First-principles data

- SrSi₂O₅ (Cmce): r2SCAN meta-GGA nearest neighbours (Si–O) 1.60 Å, nearest neighbours (Sr–O) 2.63 Å